Calculated properties

We ran DD-RSH-CAM on Mn on the Si site in Si2CN4 (No. 41) and found that its nearest-neighbour distance d_NN of Mn (neighbour: N), charge +3 is 1.98 angstrom, its off-centre displacement of the Mn atom at charge +3 is 0.35 angstrom, its nearest-neighbour distance d_NN of Mn (neighbour: N), charge +2 is 1.92 angstrom, its off-centre displacement of the Mn atom at charge +2 is 0.20 angstrom, its nearest-neighbour distance d_NN of Mn (neighbour: N), charge +1 is 1.85 angstrom and its off-centre displacement of the Mn atom at charge +1 is 0.37 angstrom.
When a Co interstitial defect in sapphire (Al2O3) (charge 0, spin 1/2, about C1 symmetry, nucleus: Co with 4 O at 1.91 to 2.24 Å and 1 Al at 2.07 Å, part of the defect and with the most spin) is calculated with HSE06 (remark: transition-metal guests' couplings missed their lab check; this charge is never the stable one; the orbital term is left out, and may be large), the A_iso(⁵⁹Co) is -521 MHz and the axial part (A_∥ − A_iso)/2 of the ⁵⁹Co hyperfine coupling is -165 MHz.
When a complex of N on the O site and Si on the Ge site in rutile GeO2 (No. 136) (charge 0, spin 1/2, about C2v symmetry, nucleus: O with 3 Ge at 1.89 to 1.90 Å, 2.51 Å from the atom with the most spin) is calculated with HSE06, the ¹⁷O HFC principal value A_ii (lowest in magnitude) is 3.25 MHz, the oxygen-17 hyperfine interaction tensor eigenvalue with the middle absolute value is 6.11 MHz, the principal component of A(¹⁷O) with the largest absolute value is 7.14 MHz and the core-polarisation term of the isotropic ¹⁷O HFCC is 0.12 MHz.
We ran HISS on a complex of Nb on the Hf site and Si on the Hf site in monoclinic HfO2 (net spin 2 μB at charge -1 and 1 μB at charge -2, in a metastable form at charge -1) (remark: may be a broken-symmetry spin state) and found that its mass-weighted displacement ΔQ between charge states -1 and -2 is 1.44 amu^½ Å and its largest atomic displacement between the -1 and -2 charge states is 0.13 angstrom.
We ran r²SCAN on an O atom (bonded to 3 In and 1 Zn at 2.06 to 2.19 Å) in amorphous In-Ga-Zn-O (In:Ga:Zn = 2:1:2) (defect-free, quenched sample 5) (remark: such values missed their lab check; a learned potential made the glass) and found that its ¹⁷O QCC (C_Q) is -2.66 MHz and its quadrupolar asymmetry is 0.70.
When the reaction Zr(CH3)(Cp)* → Zr(Cp)* + CH3* on Al-terminated D023-ZrAl3(110) is calculated with rev-vdW-DF2 (remark: this method puts whole depositions too far uphill), the reaction energy relative to isolated adsorbed species, without coadsorbate interactions is -0.08 eV.
We ran RPBE//r²SCAN+rVV10 on the reaction Si(CF3COO)3* + CF3COOH(g) → Si(CF3COO)4* + H* (on O) at a top Si atom (originally bonded to 4 O) on amorphous SiO2 presenting 1.4 free OH per nm² (1.45 nm² cell) (remark: not checked against measurements; a state is an ion pair, not a neutral adsorbed molecule; a state may be metastable; another Si also takes a fifth neighbour, which the equation doesn't show; crowded by its periodic images; one patch of a glass that a learned potential made; the site is in a strained three-membered ring; the surface is metastable, as it has a lower form) and found that its ligand uptake energy (negative = exothermic) is -0.27 eV.
When the reaction Bi(CH3)3(g) → Bi(CH3)2* + CH3* (dissociative adsorption; Bi(CH3)2 goes to the In atom and CH3 to the P atom) at the two atoms of one dimer (bare In and bare P) on clean InP(001)-(2×4) mixed-dimer reconstruction (2.77 nm² cell) is calculated with r²SCAN+rVV10, the final-state Bi–In bond length (new bond) is 2.90 angstrom and the final-state C–P bond length (new bond) is 1.86 angstrom.
When Mo at the coherent Ir(111)/Ru(0001) interface (one solute atom per 0.77 nm², matched at 1:1 surface cells, rotated by 0°, Ru strained by 0.5% and 0.5%) is calculated with GGA-PBEsol (remark: not checked against measurements; an idealized interface, with no sites tried inside the Ru), the solute binding energy at the most stable site relative to a substitutional site in bulk Ir, negative if bound is 0.16 eV.
When N on O's site next to a vacancy of In in InGaZnO4 (P2/m) (Ga and Zn ordered in rows, charge -1, spin 1/2, on the In site with 6 O at a mean 2.19 Å and the O site with 1 Ga and 3 In at a mean 2.15 Å, about C1 symmetry, nucleus: O with 2 Ga at 1.88 to 1.95 Å and 2 Zn at 2.00 to 2.25 Å, 2.72 Å from the atom with the most spin) is calculated with HSE06 (remark: this charge is never the stable one), the p-orbital spin population in the atom's PAW sphere is 0.021 electrons.
We ran r²SCAN on an O atom (bonded to 2 In and 1 Ga at 1.84 to 2.14 Å) in amorphous ternary oxide containing indium and gallium in a mole ratio of 2 to 1 (defect-free, quenched sample 7) (remark: such values missed their lab check; a learned potential made the glass) and found that its ¹⁷O QCC (C_Q) is 5.59 MHz and its quadrupolar asymmetry is 0.45.
When an antiparallel bilayer of CdI2-type ZnCl2 on GaS in AbbA CbA stacking (sites lettered from the bottom, anions in capitals, strained to a common lattice) is calculated with HSE06 on r²SCAN+rVV10 geometries (remark: not checked against measurements), the vacuum-aligned VBM (upper-side vacuum as zero, at 0.27 of the Γ-to-K path) is -6.732 eV, the layer-projected weight of the valence band maximum (VBM) on layer 1 from the bottom is 97 %, the layer-projected weight of the valence band maximum (VBM) on layer 2 from the bottom is 3 %, the conduction band edge at M with respect to the vacuum level above the slab is -3.481 eV, the fraction of the CBM probability density in layer 1 from the bottom is 97 % and the fraction of the CBM probability density in layer 2 from the bottom is 3 %.
We ran LAK on r²SCAN geometries on an O atom (bonded to 4 Zn; 3.03 Å from the defect) at an O vacancy (charge 0; the missing O was bonded to 1 Ga and 3 Zn; nearest metals Zn at 1.5 Å, Zn at 1.6 Å, Zn at 1.6 Å, Ga at 2.6 Å and Zn at 3.2 Å) in amorphous ternary oxide containing gallium and zinc in a mole ratio of 1 to 5 (remark: such values missed their lab check; a learned potential made the glass) and found that its ¹⁷O QCC (C_Q) is -1.36 MHz.
When an O atom (neighbours Ga at 1.98 Å (which has 5 O), Ga at 2.03 Å (5 O), In at 2.22 Å (6 O), In at 2.24 Å (6 O)) in amorphous ternary oxide containing indium and gallium in a mole ratio of 3 to 1 (defect-free, quenched sample 7, 1 eV broadening, energy scale calibrated to ZnO's measured peak) is calculated with r²SCAN with a full core hole (remark: not checked against measurements; a learned potential made the glass), the O K-edge absorption cross section at the 1st of 3 peaks is 1.18 Mb, the σ_abs at O K-edge peak 2 of 3 is 0.94 Mb and the oxygen K-edge X-ray absorption cross section at peak 3 of 3 is 0.65 Mb.
When the reaction Si-O + HCl → Si-Cl + H-O of one molecule with one Si-O bond in B/P co-doped amorphous silica (3 B and 2 P per 14 Si, Si28B6P4O75 supercell) (at one 1.61 Å bond picked for a low transition state, with the attacked Si bonded to 4 O, and the leaving O to 2 Si at an angle of 140° to the bond) is calculated with PBE0-D3(BJ) on r²SCAN+rVV10 geometries (remark: the glass is a bond-switching model; the highest of 2 saddles; the attacked bond doesn't fully break), the computed Γ-point band gap of the cell at the transition state is 6.72 eV.
When HCOOH(ads) → CHOH(ads) + O(ads) on acetylacetonate-covered Rh(111) (1.3 ligands/nm²) (1.57 nm² cell, acac: acetylacetonate) is calculated with optB88-vdW//rev-vdW-DF2 (remark: the same calculation in rev-vdW-DF2 missed its lab check on clean surfaces' barriers; the barrier may be too high, as the path starts above the reactants' lowest state; the clean surface's value is doubtful; the clean surface's cell may differ in width), the E_TS(covered) − E_TS(clean), both relative to the gas phase is -0.11 eV.
We ran rev-vdW-DF2 on the band of the antisymmetric deformation of CH3 bonded to N (the higher in wavenumber of 2 such; 2 modes per cell) at the reacting site before the step NMe2* → NMe* + CH3* (earlier: NMe2 is adsorbed alone) on clean Mo(110) surface (1.1 nm² cell) (remark: such values missed their lab check in r2SCAN+rVV10) and found that its intensity-weighted ⟨ν̃_harm⟩ is 1431 cm^-1.
We ran RPBE on Ta substituting for Cu at the (211) twin boundary in θ-CuAl2 (one solute atom per 0.74 nm²) (remark: not checked against measurements; a lower, rearranged form isn't counted) and found that its lowest segregation energy, referenced to a substitutional site in bulk CuAl2 (negative values favour segregation) is -0.75 eV.
We ran binary-encounter-Bethe (BEB) theory on G0W0 levels//ωB97X-D3(BJ) on gaseous Ga(NHMe)3 (name: tris(methylamido)gallium) (remark: not checked against measurements) and found that its peak position of the electron-impact ionization cross section is 76 eV.
We ran PBE0-D3(BJ) on r²SCAN+rVV10 geometries on the reaction Si-N + H2 → Si-H + H-N of one molecule with one Si-N bond in amorphous phase of Si4O5N2 (at one 1.84 Å bond picked for a low transition state and for a low product, with the attacked Si bonded to 3 O and 1 N, and the leaving N to 3 Si at angles of 110° and 142° to the bond) (remark: the same calculation in r2SCAN+rVV10 missed its lab check on reaction energies; a learned potential made the glass) and found that its product-state energy with the free molecule plus empty glass as the zero of energy (negative = more stable) is -1.71 eV.
We ran RPBE//r²SCAN+rVV10 on the reaction TiCl4 → TiCl3* + Cl* (dissociative adsorption) on monolayer MoS2, with one top S in 16 missing (1.40 nm² cell) (remark: r2SCAN+rVV10 missed its lab check on barriers; a spin crossing wasn't calculated; its electronic state is in doubt; the saddle may be that of another motion) and found that its backward reaction barrier is 0.01 eV.
We ran r²SCAN ΔSCF on r²SCAN+rVV10 geometries on an O atom (bonded to O, and to Ge of the surface) of intact adsorbed O3 on bare Si0.5Ge0.5(100) slab with surface dimers buckled in a p(2 × 2) pattern (coverage 0.82 per nm²) (remark: not checked against measurements; one random arrangement of the alloy; at best metastable, as a reacted form is lower; less sure, as electrons probably drifted into a level that the hole pulls down) and found that its O 1s core-level shift with respect to O bound to another O in gaseous O3 is -5.04 eV and its final-state effect on the oxygen 1s core-level shift from oxygen bonded to another O atom in an isolated O3 molecule is -3.60 eV.
When a complex of a H interstitial defect and a native O interstitial in bixbyite Y2O3 (charge 0, spin 1/2, about C1 symmetry, nucleus: Y with 7 O at 2.25 to 2.47 Å, 2.47 Å from the atom with the most spin) is calculated with HSE06 (remark: this charge is never the stable one; the isotropic part lacks core polarization), the isotropic hyperfine constant a of yttrium-89 is -1.14 MHz and the axial component b of the ⁸⁹Y hyperfine tensor (where A∥ = a + 2b) is -1.50 MHz.
We ran r²SCAN+rVV10 on the reaction WF5* → WF4* + F* (further dissociation; following WF6 → WF5* + F*; the grafted W is bonded to five Co of the surface) on Co(0001) clean surface (0.84 nm² cell) and found that its ZPVE correction to the activation barrier is -0.02 eV and its ZPE correction to the reaction energy is -0.02 eV.